Simulation summary

compound, symmetry, case, theory, remark, CBM effective mass [mₑ]
rhombohedral Li2TaNbO6, R3, +1.2% uniaxial strain along [0001], DFT-PBEsol, doubtful, 1.23
tetragonal Cs3ZnCl5, I4/mcm, +3% uniaxial strain along [110], DFT-PBEsol, -, 0.42
rhombohedral KLiNb2O6, R3, on the lattice of LiAgNb2O6, DFT-PBE, doubtful, 2.47
ZrSn3S8, -, "sheet, -2.4% biaxial strain in its plane", DFT-PBE, -, 0.32
orthorhombic ordered Hf0.5Zr0.5O2, Pmn2_1, at 2 GPa, DFT-PBEsol, doubtful, 0.85
tetragonal Cu2GaBS4, I-4, -, DFT-PBEsol, -, 0.27
monoclinic Mg2MnSe3, C2/m, -1% biaxial strain in the (100) plane, DFT-PBEsol, -, 0.44
GaTe, -, "sheet, on the lattice of GaSe", DFT (LDA), -, 0.26